First-principles data

InTaO4 (C2/m) (+1.5% uniaxial strain along [010]) was studied in r2SCAN, where its lowest optical phonon at the zone centre (negative if imaginary) equals 59.50 cm⁻¹, its mean electronic relative permittivity equals 3.923 and its long-wavelength refractive index (mean over directions) equals 1.981.
kesterite Cu$_2$ZnSnS$_4$ (uniaxially strained by +2% along [001]) was studied in mTASK, where its theoretical smallest direct gap equals 1.091 eV.
Within LDA, HfSeH$_2$ (Pmn2$_1$) (uniaxially strained by +2% along [100]) is found to have a density of states within about 0.2 eV of the Fermi level of 0.009 states/eV per atom.
Within vdW-DF-cx, TaNbVN$_3$ (Amm2) is found to have a density of states within about 0.2 eV of the Fermi level of 0.139 states/eV per atom.
Within PET-OMAD-S (machine-learned potential), HgZnSe$_2$ (Pmn2$_1$) (remark: without LO-TO splitting) is found to have a highest zone-center phonon of 215 cm⁻¹.
Ba$_3$Au$_2$Zn$_2$As$_4$ (P$\bar{3}$m1) was studied in BEEF-vdW, where its shear modulus (Hill average) equals 27.30 GPa, its Young's modulus (Hill average) equals 68.48 GPa, its elastic constant C11 equals 90.52 GPa, its elastic constant C12 equals 33.16 GPa, its elastic constant C13 equals 24.23 GPa and its elastic constant C33 equals 76.78 GPa.
MgZn4O5 (R3m) was studied in r2SCAN (remark: doubtful), where its lattice thermal conductivity along the c axis at 300 K equals 24.11 W/(m K).
Within r²SCAN+SOC, Y2ZrP3 (I4/mmm) (+0.5% biaxial strain in the (001) plane) is found to have a volume of 21.4 Å³ per atom.
Hf$_2$CuAg (Cmm2) was studied in optB88-vdW, where its theoretical band gap equals 0.00 eV.
Within r2SCAN, In$_2$Ga$_3$As$_4$Sb (R3m) ((0001) biaxial strain, ε = -2%) is found to have a lattice constant a of 4.109 Å, a lattice constant c of 52.34 Å, a density of 5.601 g/cm³, a mean distance to the nearest neighbour of 2.525 Å, a shortest distance from Sb to its first shell of neighbours of 2.648 Å and a longest distance from Sb to its first shell of neighbours of 2.709 Å.
titanite-type CaGe2O5 (C2/c) was studied in HSE06+BSE, where its refractive index at 589 nm with excitons equals 1.898.
ScPdGa$_5$ (P4/mmm) was studied in r2SCAN, where its resistivity from phonons at 300 K (in the basal plane) equals 13.23 μΩ cm, its resistivity from phonons at 300 K (along c) equals 32.59 μΩ cm, its electron-phonon coupling constant λ equals 0.496 and its electrons' mean free path at 300 K equals 7.834 nm.
Ba$_4$O$_3$ (P$\bar{4}$3m) was studied in MACE-MPA-0 (machine-learned potential), where its lowest optical phonon at the zone centre (negative if imaginary) equals 68.51 cm⁻¹.
Within HSE06, CsRbTe$_2$ (Pmc2$_1$) ((001) biaxial strain, ε = -1%) is found to have a lattice constant a of 4.941 Å, a lattice constant b of 6.142 Å, a lattice constant c of 11.53 Å, a density of 4.495 g/cm³, a mean distance to the nearest neighbour of 3.272 Å and a shortest distance from Rb to its first shell of neighbours of 3.697 Å.
Within HSE06, Li$_2$AgPSe$_3$S (Cm) is found to have a theoretical band gap of 2.53 eV.
Within r2SCAN, ZrP (R3m) is found to have a density of states within about 0.2 eV of the Fermi level of 0.225 states/eV per atom, a mean Fermi velocity of 3.538 10⁵ m/s, a Drude plasma energy (mean over directions) of 1.947 eV, a Drude plasma energy (in the basal plane) of 2.169 eV, a Drude plasma energy (along c) of 1.400 eV and a resistivity times mean free path, ρλ (mean over directions) of 47.94 10⁻¹⁶ Ω m².